Crystal, Space group, Case, measured, Method, Result
Ba3Al2WO9, No. 164, -, -, r2SCAN, "calculated direct gap Eg,dir 2.925 eV"
Rb2HfBr4I2, No. 12, -2.4% uniaxial strain along [010], -, SCAN, "calculated direct gap Eg,dir 3.180 eV"
ordered Ga0.25Al0.75As, No. 115, -, "Ga0.25Al0.75As (alloy, F-43m): smallest direct gap 2.42 eV (300 K, Schottky barrier photoresponse)", PBEsol, "calculated direct gap Eg,dir 1.343 eV"
CsBa2O6At, R-3, -, -, HISS, "calculated direct gap Eg,dir 4.494 eV; hole eff. mass (directional harmonic avg.) 1.647 m₀; Hill-averaged shear modulus GH 19.10 GPa; isotropic Young's modulus in the Voigt–Reuss–Hill (VRH) scheme 50.51 GPa; c11 94.76 GPa; c12 44.42 GPa"
Ba2Ta2O7, No. 74, +1.2% shear strain between [001] and [010], -, evGW0@r2SCAN, "calculated direct gap Eg,dir 5.127 eV"
ordered In0.2Ga0.8P0.4Sb0.6, No. 119, -, -, HSE06, "calculated direct gap Eg,dir 0.709 eV"
ordered Sr0.75Ca0.25Se2, No. 3, +0.8% uniaxial strain along [001], -, r2SCAN, "calculated direct gap Eg,dir 0.840 eV"
K3Sc3Se2STe3, No. 8, -, -, LDA+SOC, "calculated direct gap Eg,dir 1.017 eV"